Computed values

With HSE06 hybrid DFT, we obtain for a substitutional Cl impurity at the S site in Hf2 S6 Te1 in C2/m, no. 12 (4i position, fractional coordinates 0.49, 0, 0.74) a charge-state transition level (−1/+1) referenced to the VBM of 1.48 eV and a charge-state transition level (−1/+1) under the CBM of 0.28 eV.

With HSE06 hybrid DFT, we obtain for the ordered CdTe0.25Se0.75(110) surface in P-43m, no. 215 (outermost layer Cd2Se2, subsurface Cd2TeSe, from the bulk band edges) a conduction band minimum below the vacuum level of 4.66 eV.

With r2SCAN meta-GGA, we obtain for the O11 Sr1 V6(0001) surface in P63/mmc, no. 194 (outermost layer SrVO3, subsurface V and, on the other side, outermost layer V, subsurface 4 O) an average surface energy of 0.94 J/m2 and an azimuthally averaged mean surface stress (tensile > 0) of 0.2 N/m.

Calculations on the C7H5LaO7S(100) surface in P-1, no. 2 (outermost layer H (out of 4 H), subsurface H, O, O, O, C, 3 H (out of 4 H) and LaO, from the bulk band edges) with HSE06 hybrid DFT yield a conduction band minimum below the vacuum level of 2.57 eV.

With HSE06 hybrid DFT, we obtain for O vacancy in Ca4Bi2O in I4/mmm (remark: further charges may be stable) a charge-state transition level (0/+1) referenced to the VBM of 0.78 eV and a charge-state transition level (0/+1) under the CBM of 0.65 eV.

Calculations on F on O's site in alpha-NbO2 in I41/a (site 16f at 0.12 0.02 0.75) with DD-RSH-CAM (remark: further charges may be stable; The perfect crystal gains by a distortion that a defect or a carrier set off in another calculation, so it is probably unstable at 0 K, and these numbers are for the undistorted form) yield a charge-state transition level (0/+1) referenced to the VBM of 1.08 eV and a charge-state transition level (0/+1) under the CBM of 0.44 eV.

Calculations on a H interstitial defect in stannite-type Cu2HgSiTe4 (in the growth limit that most favours this defect) with r²SCAN+rVV10 with HSE06 band edges yield a formation energy with the Fermi level at midgap of 1.74 eV.

Calculations on the As1 Te1 Ti1(011) surface in Immm, no. 71 (outermost layer Te, subsurface As) with r2SCAN meta-GGA yield a direction-averaged surface stress (tensile positive) of 0.9 N/m.